Crystal, Space group, Case, Theory, Remark, Result
Zn2HgCdSe2S2, Pm, -, MACE-MPA-0+D3(BJ) (machine-learned potential), -, volume per atom 24.1 Å3/atom
ScSbSe2Te, R3m, -, PET-OMAD-S+D3(BJ) (machine-learned potential), without LO-TO splitting, highest-frequency Γ mode without LO–TO splitting 260 cm⁻¹
AlB2-type CrB2, P6/mmm, "(11-20) surface, 4.4 Å film", PBEsol, -, average nearest-neighbor distance ⟨dNN⟩ 1.867 Å; geometric slab thickness excluding atomic radii 3.068 Å; minimum nearest-neighbour distance 1.703 Å
Pd, -, "slab model of the (001) surface, about 10 Å thick, with Cu for the outermost Pd", LDA, -, N(E) within ~0.2 eV of EF 1.221 states/eV per atom